Q: What does r2SCAN meta-GGA give for the Y4RhNi (0 0 1) surface in No. 15 (7.6-Å-thick slab)?
A: The mean distance to the nearest neighbour is 2.732 Å, the distance between the film's outermost nuclei is 5.671 Å and the shortest distance between two atoms is 2.595 Å.

Q: What does r2SCAN meta-GGA give for the Mg2LaInSi (1 0 0) surface in No. 107 (6.6-Å-thick slab)?
A: The mean distance to the nearest neighbour is 2.792 Å, the distance between the film's outermost nuclei is 4.990 Å and the shortest distance between two atoms is 2.592 Å.

Q: What does r2SCAN meta-GGA give for the Zr3Fe2Cu (1 1 0) surface in No. 123 (8.8-Å-thick slab)?
A: The mean distance to the nearest neighbour is 2.605 Å, the distance between the film's outermost nuclei is 6.848 Å and the shortest distance between two atoms is 2.475 Å.

Task: estimate the DFT (PBEsol) result for the Ca2Pb (1 0 0) surface in No. 62 (14.7-Å-thick slab).
Answer: mean distance to the nearest neighbour 3.191 Å, distance between the film's outermost nuclei 14.14 Å and shortest distance between two atoms 3.100 Å

Q: What does HSE06 hybrid DFT give for the (010) surface of Tl2HfSe3 in P21/m (5.9 Å film)?
A: The mean distance to the nearest neighbour is 2.662 Å, the distance between the film's outermost nuclei is 7.286 Å and the shortest distance between two atoms is 2.424 Å.

Task: estimate the r2SCAN meta-GGA result for the ZrAg5 (1 1 0) surface in No. 123 (6.2-Å-thick slab).
Answer: mean distance to the nearest neighbour 2.865 Å, distance between the film's outermost nuclei 4.120 Å and shortest distance between two atoms 2.833 Å

Task: estimate the r2SCAN meta-GGA result for the SrMgZn2Ge2 (11-20) surface in No. 164 (6.4-Å-thick slab).
Answer: mean distance to the nearest neighbour 2.692 Å, distance between the film's outermost nuclei 4.672 Å and shortest distance between two atoms 2.522 Å

Q: What does r2SCAN meta-GGA give for the (11-20) surface of SrTiSb2 in R-3m (8.2 Å film)?
A: The mean distance to the nearest neighbour is 2.850 Å, the distance between the film's outermost nuclei is 6.700 Å and the shortest distance between two atoms is 2.658 Å.